Computed values

Crystal	System	Functional	Remark	Initial-state O 1s core-level shift (CLS) from the mean O binding energy in the defect-free film [eV]	Defect-induced initial-state shift in the O 1s binding energy of the same atom [eV]
amorphous InGaZnO4	O atom (bonded to 1 In, 1 Ga and 2 Zn; 2.68 Å from the defect) at interstitial H (charge -1; as H on metal; nearest metals Ga at 1.7 Å, Zn at 1.7 Å, Zn at 2.8 Å, Ga at 3.1 Å and Zn at 3.2 Å)	DFT-r2SCAN	not checked against measurements; a learned potential made the glass; usually not the lowest form at this charge; without the cell's charged background, about 0.2 eV higher per unit of positive charge; with the core hole its sign may differ	-0.20	-0.14